Calculated properties

[rev-vdW-DF2] the reaction CH3NC(CH2)NCH2* + O* → CH3NC(CH2)NCH* + OH* on Ru(10-11) (remark: not checked against measurements): energy of reaction with all species adsorbed separately = 0.30 eV